Simulation summary

TiNbRu4Ga2 [No. 123] / PBEsol / shear modulus: 102 GPa / Young's modulus: 268 GPa
Mg4NiO5 [No. 166] / r2SCAN+U / shear modulus: 129 GPa / Young's modulus: 310 GPa
Tl4Ge8S3 [No. 166] / r2SCAN+rVV10 / shear modulus: 24 GPa / Young's modulus: 58 GPa
ZnReO3 [R32] / r2SCAN / shear modulus: 53 GPa / Young's modulus: 147 GPa
Ge3Se2S [No. 11] / r2SCAN+rVV10 / shear modulus: 19 GPa / Young's modulus: 46 GPa
Mg11Cu2Sb8 [P-1] / r2SCAN / shear modulus: 21 GPa / Young's modulus: 55 GPa
Cu2AuVSe4 [No. 111] / r2SCAN / shear modulus: 20 GPa / Young's modulus: 52 GPa
Ca4SbBr5 [I41/amd] / r2SCAN+rVV10 / shear modulus: 13 GPa / Young's modulus: 35 GPa
WBO4 [No. 88] / r2SCAN+U / shear modulus: 186 GPa / Young's modulus: 477 GPa
V3Co2PN [Fd-3m] / r2SCAN / shear modulus: 163 GPa / Young's modulus: 406 GPa
ZnBe4Te5 [No. 119] / r2SCAN / shear modulus: 38 GPa / Young's modulus: 93 GPa
CaCo5O10 [No. 15] / r2SCAN+U / shear modulus: 46 GPa / Young's modulus: 114 GPa
Nd2(XeF2)5(AsF6)6 [No. 12] / r2SCAN+rVV10 / shear modulus: 6 GPa / Young's modulus: 17 GPa
SrMg3GeN4 [No. 84] / r2SCAN / shear modulus: 71 GPa / Young's modulus: 177 GPa
Ga2Te5 [No. 126] / r2SCAN+rVV10 / shear modulus: 18 GPa / Young's modulus: 43 GPa
SnO2 [No. 227] / r2SCAN+rVV10 / shear modulus: 15 GPa / Young's modulus: 43 GPa; vs observed: SnO2 (P42/mnm): Young's modulus 263 GPa (298 K); SnO2 (cassiterite (rutile structure), P42/mnm): shear modulus 101.8 GPa (298 K, isotropic average)
Pd4Au4Sb [No. 139] / PBEsol / shear modulus: 38 GPa / Young's modulus: 106 GPa
PbSnS2 [No. 26] / r2SCAN+rVV10 / shear modulus: 21 GPa / Young's modulus: 54 GPa
CaY3Te4 [Pm-3m] / r2SCAN+rVV10 / shear modulus: 31 GPa / Young's modulus: 80 GPa
Y2Sc4SiS5 [No. 12] / r2SCAN / shear modulus: 59 GPa / Young's modulus: 147 GPa
half-Heusler MgAuSn [F-43m] / PBEsol / shear modulus: 31 GPa / Young's modulus: 81 GPa
Dy9S8F11 [No. 44] / r2SCAN+rVV10 / shear modulus: 65 GPa / Young's modulus: 166 GPa
GdNb3O6 [P6322] / r2SCAN / shear modulus: 104 GPa / Young's modulus: 259 GPa
SiP [No. 164] / r2SCAN+rVV10 / shear modulus: 27 GPa / Young's modulus: 66 GPa
Sr2RuH6 [No. 225] / r2SCAN+rVV10 / shear modulus: 36 GPa / Young's modulus: 88 GPa
VOF [Pnma] / r2SCAN+U / shear modulus: 50 GPa / Young's modulus: 131 GPa
SrMn(CO3)2 [No. 167] / r2SCAN+U / shear modulus: 25 GPa / Young's modulus: 69 GPa
Mn3AsN [No. 115] / r2SCAN / shear modulus: 47 GPa / Young's modulus: 121 GPa
ZrO(SeO3) [No. 62] / r2SCAN+D4 / shear modulus: 37 GPa / Young's modulus: 95 GPa
NiPtO3 [No. 148] / r2SCAN / shear modulus: 80 GPa / Young's modulus: 212 GPa
ScNb4MoB12 [No. 191] / r2SCAN / shear modulus: 201 GPa / Young's modulus: 486 GPa
Ba3MgGeN4 [Pnna] / r2SCAN / shear modulus: 32 GPa / Young's modulus: 85 GPa